Computed values

reaction intermediate of Si-N bond cleavage by HF₂⁻ ions in water for Si(NH₂)₃-NH₂, a molecular cluster model of silicon nitride, 4 further explicit waters, etchant at 1 mol/L, associative path; at this point: adduct; ωB97M-V/SMD//B3LYP-D4; Si-N Wiberg bond order (bond to the leaving group): 0.41; intrinsic atomic orbital charge on the central Si: 1.77 e; intrinsic atomic orbital charge on the leaving N: -0.78 e; Si-F Wiberg bond order (new bond): 0.48
one adsorbed Pb atom on an Ta(110) substrate; transition-state theory on PBEsol with r²SCAN+rVV10's prefactor (remark: the same calculation in r2SCAN+rVV10 missed its lab check on barriers); rate per path of hopping in the easiest direction (25 °C): 1.8e+09 s⁻¹; rate per path of hopping in the easiest direction (100 °C): 5.9e+09 s⁻¹; rate per path of hopping in the easiest direction (250 °C): 2.3e+10 s⁻¹
P-3m1 HfS₂ doped with 3.1×10^20 cm^-3 Cl on S sites (1.04% substitution), bulk layered crystal, periodic array of neutral dopants, at the undoped r2SCAN+rVV10 lattice, no spin-orbit coupling; TASK on r²SCAN+rVV10 geometries (remark: not checked against measurements); number of free electrons per dopant: 1
B-Nb₂O₅ (#15), W interstitial (Wᵢ); DD-RSH-CAM; distance from the W atom to its nearest neighbour, O (charge +2): 1.95 Å; distance from the W atom to its nearest neighbour, O (charge +1): 2.02 Å; distance from the W atom to its nearest neighbour, O (charge 0): 2.06 Å
cleavage of the Mo–O bond by HF in water for the MoO₂(OH)-OMoO₂OH cluster model of MoO₃, 1 further explicit water, etchant at 1 mol/L, a path on which the metal first binds the new group; PBE0-D3(BJ)/SMD//B3LYP-D4 (remark: this method missed its lab check; includes the metal's uptake of water; the metal may hold too few waters; forms with a further bridge, which can be much lower, were left out); Gibbs energy of the reactant complex relative to the separated reactants (25 °C): 13.3 kJ/mol; Gibbs energy of the first transition state relative to the separated reactants (Mo-F forms and H transfer, 25 °C): 26.1 kJ/mol; Gibbs energy of the intermediate relative to the separated reactants (with the bond whole and a new group other than water on the metal, 25 °C): -7.4 kJ/mol; Gibbs energy of the product complex relative to the separated reactants (25 °C): 23.3 kJ/mol
a free-standing (001) film of 6 cation layers cut from monoclinic (P21/c) HfO2, 2×1 cell, bare, doped with 1 Al for Hf and 1 F for O per 53 Å² cell, dopants in the second cation layer; one-shot HSE06 on r²SCAN+rVV10 orbitals and geometries (remark: the same calculation in r2SCAN+rVV10 missed its lab check); segregation energy from the film's middle (negative if favorable): -0.275 eV per Al
otherwise clean InP(111)A-2×2, reaction H* + H* → H2(g) (recombinative desorption) at two bonded surface atoms (In-H and P-H), 1.80 nm² cell; r²SCAN+rVV10 (remark: this method missed its lab check on barriers; a higher saddle may lie on the way); activation barrier: 1.58 eV; reverse barrier (from the adsorbed products): 1.51 eV
shorted thin-film capacitor of wurtzite-structured Al₀.₆₇Sc₀.₃₃N(0001) with Ti-terminated TiN(111) as top and bottom electrodes, 8 cation planes thick, ordered alloy with zigzag chains of the rarer cation, rock-salt TiN strained to fit the film, abrupt single-domain model, with W in place of the metal of the electrode's first plane at its top interface, polarized away from the top interface; LDA on r²SCAN+rVV10 geometries (remark: the same calculation in HSE06 missed its lab check; the electrode is strained by up to 5.6%; an electrode reconstructed); electron barrier (interface that the polarization points away from): 0.52 eV; electron barrier (interface that the polarization points toward): 1.38 eV; hole barrier (interface that the polarization points away from): 2.33 eV; hole barrier (interface that the polarization points toward): 1.48 eV
MFM capacitor at V = 0 (film: Pca21 ZrO₂ (001), both electrodes: Mo (110)), 8 cation planes thick, bcc Mo strained to fit the film, abrupt single-domain model, polarization counted from cubic fluorite, with 1 O added for each outermost cation at its top interface, polarized toward the top interface, at the interface that the polarization points toward; r²SCAN+rVV10 (remark: not checked against measurements); distance from the film's outermost cations to the electrode's first plane: 2.72 Å; buckling of the electrode's first plane: 0.53 Å; Bader charge of the nearer half of the electrode: 6.96 e/nm²; mean Bader charge of the film's outermost O: -1.23 e; greatest height of the film's O beyond its outermost cations: 1.34 Å
β-Si3N4(0001) with 6.0 NH2 and 6.0 NH per nm², band of the N-H stretch of weakly hydrogen-bonded NH bonded to two Si (2 modes per cell) at the reacting site before the step Ru(dmbd)(CO)3 → Ru(dmbd)(CO)2* + CO (dmbd = 2,3-dimethylbutadiene), 1.5 nm² cell; rev-vdW-DF2 (remark: such values missed their lab check in r2SCAN+rVV10); harmonic wavenumber (intensity-weighted mean): 3260 cm-1
an adlayer of atomic P on Al-terminated Ni2Al3(10-11), 1.21 nm² cell; RPBE//rev-vdW-DF2 (remark: not checked against measurements); mean formation energy per adsorbate (10.8 per nm², against PH3(g) and H2(g)): -0.46 eV; mean formation energy per adsorbate (12.4 per nm², against PH3(g) and H2(g)): -0.33 eV; mean formation energy per adsorbate (13.2 per nm², against PH3(g) and H2(g)): -0.28 eV
bare p(2x2) Ge(100) slab with buckled Ge–Ge dimers, band of the symmetric C-H stretch of CH3 bonded to N (one mode per cell) at the reacting site after the step SiMe3(NMe2) → SiMe3* + NMe2*, 1.3 nm² cell; r²SCAN+rVV10 (remark: the product may have lower forms); harmonic wavenumber: 2927 cm-1; anharmonic wavenumber (Morse estimate): 2799 cm-1; harmonic wavenumber with D in place of H: 2107 cm-1
amorphous ZrF₄ (a-ZrF₄), reaction Zr* + F* + SiBr4(g) → ZrBr* + SiFBr3(g) at a top Zr atom (originally bonded to 6 F), 1.39 nm² cell; HSE06-D3(BJ)//r²SCAN+rVV10 (remark: not checked against measurements; one site of one small amorphous model); reaction energy of the ligand's uptake: -0.26 eV
orthorhombic Hf₀.₅Zr₀.₅O₂ slab between the (111) surfaces of two TiN electrodes, with a further 5.6 O atoms per square nanometre, O atom (bonded to 1 Si at 1.86 Å, 2 Hf at 2.19 to 2.43 Å and 2 Ti at 2.42 to 2.43 Å; bonded to the added Si; 1.3 Å outside the electrode's outer plane that the polarization points towards) at Si on Ti's site (in the electrode's outer plane that the polarization points towards) in a stack; r²SCAN ΔSCF (remark: atoms' shifts narrowly missed their lab check; one small model of the interface; the oxide has a head-to-head domain wall; the oxide's binding energies are probably too high); core-level O 1s binding energy (from the Fermi level, calibrated to one measured line): 532.23 eV
reaction Al(iPr-amd)* → Al* + iPr-amd* on Al-terminated NiAl(100), iPr-amd: N,N'-diisopropylacetamidinate; harmonic transition-state theory on rev-vdW-DF2 (remark: this method missed its lab check on barriers); log10 of the forward rate constant in s⁻¹ (200 °C): 6.4; log10 of the forward rate constant in s⁻¹ (300 °C): 7.6; log10 of the forward rate constant in s⁻¹ (400 °C): 8.5; log10 of the backward rate constant in s⁻¹ (300 °C, per site at unit coverages): 1.1
CH₂OH* → CHOH* + H* on θ-CuAl₂(101) (Al/Cu-terminated); rev-vdW-DF2 (remark: not checked against measurements); reaction energy (each species adsorbed separately): 0.55 eV
amorphous Ga-Zn mixed oxide with a molar Ga-to-Zn ratio of 1:2, O atom (bonded to 1 Ga and 3 Zn; to 1 Ga and 2 Zn without the defect; 3.33 Å from the defect) at an O vacancy holding one H (charge -1; as H on metal; the missing O was bonded to 1 Ga and 2 Zn; nearest metals Zn at 1.5 Å, Ga at 1.6 Å, Zn at 1.9 Å, Ga at 3.2 Å and Zn at 3.2 Å); HSE06 on r²SCAN geometries (remark: such values missed their lab check; a learned potential made the glass; metals trap two of the electrons, and in HSE06 such forms are almost never as stable as charge +1); quadrupole coupling C_Q of ¹⁷O: 3.16 MHz
In-Ga-Zn oxide (amorphous, 2:1:3 metal atomic ratio), O atom (bonded to 1 In, 1 Ga and 1 Zn; 2.89 Å from the defect) at an O vacancy holding one H (charge -1; as H on metal; the missing O was bonded to 2 In, 1 Ga and 1 Zn; nearest metals In at 1.8 Å, In at 2.2 Å, Ga at 2.4 Å, Zn at 2.8 Å and Zn at 3.4 Å); LAK on r²SCAN geometries (remark: such values missed their lab check; a learned potential made the glass; it may ionize in a larger cell; metals trap two of the electrons, and in HSE06 such forms are almost never as stable as charge +1; includes a lasting rearrangement of the glass); quadrupole coupling C_Q of ¹⁷O: -2.15 MHz
AlF_ads on rhodium (100); detailed balance with unit sticking on rev-vdW-DF2 (remark: this method missed its lab check on binding energies); log10 of the desorption rate constant in s⁻¹ (200 °C): -21.8; log10 of the desorption rate constant in s⁻¹ (300 °C): -15.2; log10 of the desorption rate constant in s⁻¹ (400 °C): -10.7
polar orthorhombic (Pca21) HfO2 with Sc on 6.25% of the cation sites and compensating vacancies on 1.56% of the O sites, (111) film at 0% biaxial strain, one quasi-random Hf30Sc2O63 cell, uniform polarization reversal through the tetragonal structure; HSE06 on r²SCAN+rVV10 geometries; computed band gap (at the transition state): 5.68 eV
AlN, substitutional Pt on the Al site (Pt_Al), charge +1, 2 unpaired electrons, no free-carrier scattering, 1e20 defects/cm³; PBEsol (partly with r²SCAN force constants) + T-matrix and Boltzmann transport (remark: the same calculation in r2SCAN missed its lab check on dopants that give free carriers; the defect's scattering is probably a little low; leaves out scattering by the defect's spin or reorientation); mean phonon-defect scattering rate from the force-constant change alone (2 THz): 1.5 ns⁻¹; mean phonon-defect scattering rate from the force-constant change alone (3 THz): 12 ns⁻¹; mean phonon-defect scattering rate from the force-constant change alone (4 THz): 100 ns⁻¹; mean phonon-defect scattering rate from the force-constant change alone (6 THz): 170 ns⁻¹; mean phonon-defect scattering rate from the force-constant change alone (8 THz): 110 ns⁻¹; mean phonon-defect scattering rate from the force-constant change alone (12 THz): 94 ns⁻¹
Cl diffusion along the Σ9 (221)[11̄0] STGB in fcc Cu; DFT (r2SCAN) (remark: this method missed its lab check); energy of the substitutional Cl above the most stable state of Cl there: 0.00 eV; energy of the pair of substitutional Cl and a vacancy on Cu sites above the most stable state of Cl there: 0.00 eV; energy of the Cl interstitial or interstitialcy above the most stable state of Cl there: 0.68 eV
H-covered InN(000-1), reaction H* → H(g) (desorption of a radical) at a surface N atom, H on three top atoms in four, 1.30 nm² cell; r²SCAN+rVV10; length of the N-H bond before it breaks: 1.02 Å
Zr/Ag(100), single adatom at a close-packed step; transition-state theory on PBEsol with r²SCAN+rVV10's prefactor (remark: the same calculation in r2SCAN+rVV10 missed its lab check on barriers; the adatom is metastable, as it's lower once it enters or rearranges the surface; functionals disagree on its spin; the prefactor is assumed, and may be tenfold off); rate per path of descending the step by exchange (25 °C): 1.4e+09 s⁻¹; rate per path of descending the step by exchange (100 °C): 6.4e+09 s⁻¹; rate per path of descending the step by exchange (250 °C): 3.7e+10 s⁻¹; rate per path of descending the step by exchange (400 °C): 9.7e+10 s⁻¹